Simulation summary

The point defect B_{i}[0] in lanthanum ruthenium silicide La2RuSi [#160] (28-atom cell) was studied in DFT (r2SCAN), where its maximum displacement of a host atom from its unrelaxed position equals 1.660 angstrom.

Within DFT (r2SCAN), a neutral Ca-on-Pd antisite (site 3 of 4) in Ca2Pd7GaP3 [I-4m2] (26-atom cell) is found to have a maximum displacement of a host atom from its unrelaxed position of 0.353 angstrom.

The point defect Li_{i}[0] in beryllium mercury zinc telluride BeHgZn2Te4 [#82] (32-atom cell) was studied in DFT (r2SCAN), where its maximum displacement of a host atom from its unrelaxed position equals 0.374 angstrom.

Within DFT (r2SCAN), the point defect O_{i}[0] in barium magnesium fluoride Ba2MgF6 [#164] (27-atom cell) is found to have a maximum displacement of a host atom from its unrelaxed position of 1.015 angstrom.

Within DFT (r2SCAN), the point defect Ba_{i}[0] in SrSi2-type barium disilicide (24-atom cell) is found to have a maximum displacement of a host atom from its unrelaxed position of 3.116 angstrom.

A neutral Pd interstitial in SrPd2InSi [P4/nmm] (30-atom cell) was studied in DFT (r2SCAN), where its maximum displacement of a host atom from its unrelaxed position equals 0.453 angstrom.

Within DFT (r2SCAN), the point defect H_{i}[0] in ytterbium palladium silicide YbPd2Si2 [#139] (25-atom cell) is found to have a maximum displacement of a host atom from its unrelaxed position of 0.061 angstrom.

Within DFT (r2SCAN), a neutral Ge vacancy (next to 3 Ge and 1 Si) in SnGe5Si8 [Cm] (42-atom cell) is found to have a maximum displacement of a host atom from its unrelaxed position of 2.103 angstrom.

Within DFT (r2SCAN), the point defect Ba_{i}[0] in Ba2SrB2O6 [#12] (33-atom cell) is found to have a maximum displacement of a host atom from its unrelaxed position of 1.307 angstrom.

Within DFT (r2SCAN), the point defect Zn_{i}[0] in magnesium cadmium zinc oxide MgCdZnO3 [#186] (48-atom cell) (remark: doubtful: the result may have an error that comes from the set-up or the analysis) is found to have a maximum displacement of a host atom from its unrelaxed position of 2.231 angstrom.

Within DFT (r2SCAN), the point defect Al_{i}[0] in In4AlP4Sb [#8] (30-atom cell) is found to have a maximum displacement of a host atom from its unrelaxed position of 0.501 angstrom.

A neutral B interstitial in NbCo5 [F-43m] (24-atom cell) was studied in DFT-PBEsol, where its maximum displacement of a host atom from its unrelaxed position equals 0.570 angstrom.